When Ti₂NiIr₉ (space group P4/mmm) is calculated with r2SCAN meta-GGA, the calculated Eg^SOC is 0.00 eV.
We ran HSE06 hybrid DFT on CaSnSe₂F (space group P4/nmm) and found that its calculated Eg^SOC is 0.00 eV.
When Cu₂RhSn (space group P4/mmm) is calculated with r2SCAN meta-GGA, the calculated Eg^SOC is 0.00 eV.
We ran r2SCAN meta-GGA on SrRh₂Sb₂ (space group C2/m) and found that its calculated Eg^SOC is 0.00 eV.
We ran r2SCAN meta-GGA on Y4MgAuZn2 (space group R-3m) and found that its calculated Eg^SOC is 0.00 eV.
We ran HSE06 hybrid DFT on Ba₃Hg₂P₄ (space group C2/m) and found that its calculated Eg^SOC is 0.00 eV.
When AuSe₂ (space group P2₁/m) is calculated with HSE06 hybrid DFT, the calculated Eg^SOC is 0.00 eV.
We ran r2SCAN meta-GGA on Ir2InAl (space group P4/mmm) and found that its calculated Eg^SOC is 0.00 eV.
We ran r2SCAN meta-GGA on HfTiAs₂ (space group P6₃mc) and found that its calculated Eg^SOC is 0.00 eV.
We ran r2SCAN meta-GGA on MgHf₂Co₂Ir₂Al (space group P4̄m2) and found that its calculated Eg^SOC is 0.00 eV.
We ran r2SCAN meta-GGA on TaRuP (space group P6̄2m) and found that its calculated Eg^SOC is 0.00 eV.
We ran r2SCAN+U on CePu₂Br₈ (space group Cm) and found that its calculated Eg^SOC is 0.00 eV.